Calculated properties

1. a-HfO2 (6.7 OH/nm²), reaction O-[C3H9Si]* + Hf(OiPr)4 → O-Hf(OiPr)3* + [C3H9Si]OiPr (Hf(OiPr)4 = tetraisopropoxohafnium) at a full inhibitor layer of (dimethylamino)trimethylsilane (bound by SiMe3(NMe2) + H* → SiC3H9* + C2H7N; 2.5 per nm²), less one molecule per cell,, 1.19 nm² supercell, gas pressure 10 Pa: transition-state theory on HSE06-D3(BJ)//r2SCAN+rVV10 (remark: not checked against measurements; an upper limit; one patch of a glass that a learned potential made; with estimated vibrations) log10 of the site-normalised net rate (s⁻¹) at 150 °C, parallel reactions not considered 4.1, log10 of the site-normalised net rate (s⁻¹) at 250 °C, parallel reactions not considered 4.1, log10 of the site-normalised net rate (s⁻¹) at 350 °C, parallel reactions not considered 4.0